* Cu₄Zn₃ (Immm, #71), at 5 gigapascals: r²SCAN cell parameter a 2.622 Å, lattice constant b 3.476 Å, cell length c 18.27 Å, theoretical density 8.985 g/cc, average nearest-neighbour interatomic distance 2.528 Å, smallest first-neighbour distance of zinc 2.517 Å